Computed values

formula	symmetry	case	functional	remark	result
gaseous AlMe2(OPh)	-	name: dimethyl(phenoxo)aluminium	ωB97M-V//ωB97X-D3(BJ)	-	change in the cation's energy on relaxing from the neutral's geometry -0.42 eV
gaseous WO2Br	-	name: bromodioxotungsten	ωB97M-V//ωB97X-D3(BJ)	-	change in the cation's energy on relaxing from the neutral's geometry -0.51 eV; change in the anion's energy on relaxing from the neutral's geometry -0.17 eV
GeSi3	P-4m2	substitutional Ni impurity at the Si site, chemically ordered alloy, 1c position with a first shell of 4 Si at a mean radius of 2.36 Å	DD-RSH-CAM	-	distance from the Ni atom to its nearest neighbour, Si (charge 0) 2.36 Å; displacement of the Ni atom from the lattice site (charge 0) 0.22 Å; distance from the Ni atom to its nearest neighbour, Si (charge -1) 2.36 Å; displacement of the Ni atom from the lattice site (charge -1) 0.19 Å; distance from the Ni atom to its nearest neighbour, Si (charge -2) 2.36 Å; displacement of the Ni atom from the lattice site (charge -2) 0.16 Å
interstitial H in a TaC(001)/m-HfO2(001)/TaC(001) stack	-	N = 7.5×10¹³ cm⁻², inside the electrode at 3.8 Å from interface 2	DFT-PBEsol	one site in one model; only its sign was checked against measurements	shift of the electron barrier (positive if the effective work function rises) 0.01 eV